Ba₃Al₂ThO₈ (No. 7)
functional: Boltzmann equation in the hybrid HSE06
mode-averaged relative phonon linewidth ⟨Γ/ω⟩ (HSE06 + BTE, 600 K): 8.01 %

orthorhombic lanthanum chromite, temperature: 600
functional: Boltzmann equation in the hybrid HSE06
mode-averaged relative phonon linewidth ⟨Γ/ω⟩ (HSE06 + BTE, 600 K): 4.08 %
relative coherence contribution to the lattice thermal conductivity at 600 K (BTE, HSE06): 16.90 %

MgCrP₂O₇ (No. 2), temperature: 600
functional: Boltzmann equation in the hybrid HSE06
mode-averaged relative phonon linewidth ⟨Γ/ω⟩ (HSE06 + BTE, 600 K): 4.52 %
relative coherence contribution to the lattice thermal conductivity at 600 K (BTE, HSE06): 30.39 %